Computed values

crystal  space group  method  local orbital moment on Cr for spin quantisation along the c axis [μ_B]  μ_orb of Cr (spins ∥ a) [μ_B]
HfCr2Al4  I4/mmm, no. 139  r2SCAN + spin-orbit coupling  0.010  -0.004